Calculations on a surface Al atom (bonded to 3 N, and to Cl of the adsorbate; 1.8 Å below the adsorbate-free surface's top heavy atom; one of 2 alike) beside intact adsorbed BCl3 on AlN(0001) slab with three F adatoms per four first-layer Al atoms (coverage 1.00 × 10¹⁴ cm⁻²) with r2SCAN ΔSCF on r2SCAN+rVV10 geometries (remark: its lab check passed, but had no case like this; the slab has an unscreened polarization field; a bond of the surface opens) yield a final-state (screening) contribution to the Al 2p3/2 binding energy shift from the substrate line of 0.09 eV.